{"formula": "La3B12O2", "sg": "I4/mmm", "xc": "PBE", "calculated band gap Eg [eV]": 0.00}
{"formula": "Bi2Au3NaK2", "sg": "R3m", "xc": "HSE06", "calculated band gap Eg [eV]": 0.64}